Calculations on layered perovskite Sr4Ti3O10 (Ruddlesden-Popper) with 1 La in place of Sr and 1 Sc in place of Ti for every 2 formula units (lowest in energy of the arrangements tried, cell shape and volume relaxed, space group P1) with r²SCAN+rVV10 (remark: not checked against measurements; the Ruddlesden-Popper cell can't hold tilts that may lower it) yield an avg. bond distance for Sr of 2.690 Å, a minimum first-shell bond length R_min of Sr of 2.456 Å, an ECN of Sr of 9.5, a largest strontium shift from the ideal position of 0.06 Å, an avg. bond distance for La of 2.649 Å and a minimum first-shell bond length R_min of La of 2.398 Å.